First-principles data

compound, symmetry, method, remark, result
chalcopyrite GaAlAs2, -, r2SCAN, -, 11 component of the elastic stiffness tensor in Voigt notation 117 GPa; 12 component of the elastic stiffness tensor in Voigt notation 52.9 GPa; 13 component of the elastic stiffness tensor in Voigt notation 52.9 GPa; 33 component of the elastic stiffness tensor in Voigt notation 117 GPa; 44 component of the elastic stiffness tensor in Voigt notation 59.1 GPa; 66 component of the elastic stiffness tensor in Voigt notation 58.9 GPa
BiNbF10, P-1, r²SCAN+rVV10, -, 24 component of the elastic stiffness tensor in Voigt notation 0.7 GPa; 25 component of the elastic stiffness tensor in Voigt notation -0.7 GPa; 26 component of the elastic stiffness tensor in Voigt notation -1.1 GPa; 34 component of the elastic stiffness tensor in Voigt notation 2.3 GPa; 35 component of the elastic stiffness tensor in Voigt notation -0.8 GPa; 36 component of the elastic stiffness tensor in Voigt notation 0.3 GPa
SrAgCuSe2, C2/m, r2SCAN, elastically unstable, 46 component of the elastic stiffness tensor in Voigt notation 0.5 GPa
WO(SO4)2, P21/c, r²SCAN+rVV10, -, 11 component of the elastic stiffness tensor in Voigt notation 24.4 GPa; 12 component of the elastic stiffness tensor in Voigt notation 8.2 GPa; 13 component of the elastic stiffness tensor in Voigt notation 16.4 GPa; 22 component of the elastic stiffness tensor in Voigt notation 28.5 GPa; 23 component of the elastic stiffness tensor in Voigt notation 13.6 GPa; 33 component of the elastic stiffness tensor in Voigt notation 38.0 GPa
CoHPO3·H2O, Pca21, r²SCAN+U+rVV10, -, 11 component of the elastic stiffness tensor in Voigt notation 145 GPa; 12 component of the elastic stiffness tensor in Voigt notation 28.0 GPa; 13 component of the elastic stiffness tensor in Voigt notation 47.2 GPa; 22 component of the elastic stiffness tensor in Voigt notation 68.6 GPa; 23 component of the elastic stiffness tensor in Voigt notation 20.6 GPa; 33 component of the elastic stiffness tensor in Voigt notation 113 GPa
Dy2Ir3Ge5, Ibam, r2SCAN, -, 44 component of the elastic stiffness tensor in Voigt notation 72.8 GPa; 55 component of the elastic stiffness tensor in Voigt notation 37.3 GPa; 66 component of the elastic stiffness tensor in Voigt notation 71.7 GPa
Sr3Ag3Ga8, Immm, r2SCAN, -, 11 component of the elastic stiffness tensor in Voigt notation 117 GPa; 12 component of the elastic stiffness tensor in Voigt notation 45.3 GPa; 13 component of the elastic stiffness tensor in Voigt notation 29.8 GPa; 22 component of the elastic stiffness tensor in Voigt notation 87.3 GPa; 23 component of the elastic stiffness tensor in Voigt notation 45.2 GPa; 33 component of the elastic stiffness tensor in Voigt notation 99.8 GPa
Pd2Zn3Al2, C2/m, r2SCAN, -, 44 component of the elastic stiffness tensor in Voigt notation 84.5 GPa; 55 component of the elastic stiffness tensor in Voigt notation 66.9 GPa; 66 component of the elastic stiffness tensor in Voigt notation 96.3 GPa; 15 component of the elastic stiffness tensor in Voigt notation -2.5 GPa; 25 component of the elastic stiffness tensor in Voigt notation 1.5 GPa; 35 component of the elastic stiffness tensor in Voigt notation -5.9 GPa
YHfZn17, R3m, r2SCAN, -, 11 component of the elastic stiffness tensor in Voigt notation 191 GPa; 12 component of the elastic stiffness tensor in Voigt notation 65.0 GPa; 13 component of the elastic stiffness tensor in Voigt notation 55.2 GPa; 33 component of the elastic stiffness tensor in Voigt notation 198 GPa; 44 component of the elastic stiffness tensor in Voigt notation 65.5 GPa; 14 component of the elastic stiffness tensor in Voigt notation -1.3 GPa
TbCuPb, P63mc, r2SCAN, -, 11 component of the elastic stiffness tensor in Voigt notation 150 GPa; 12 component of the elastic stiffness tensor in Voigt notation 60.5 GPa; 13 component of the elastic stiffness tensor in Voigt notation 42.0 GPa; 33 component of the elastic stiffness tensor in Voigt notation 121 GPa; 44 component of the elastic stiffness tensor in Voigt notation 61.6 GPa
Ti2V5Mo4, C2/m, r2SCAN, -, 46 component of the elastic stiffness tensor in Voigt notation 13.0 GPa
Zn2GaV3O8, R-3, r²SCAN+U, -, 11 component of the elastic stiffness tensor in Voigt notation 299 GPa; 12 component of the elastic stiffness tensor in Voigt notation 136 GPa; 13 component of the elastic stiffness tensor in Voigt notation 129 GPa; 33 component of the elastic stiffness tensor in Voigt notation 331 GPa; 44 component of the elastic stiffness tensor in Voigt notation 70.3 GPa; 14 component of the elastic stiffness tensor in Voigt notation 16.9 GPa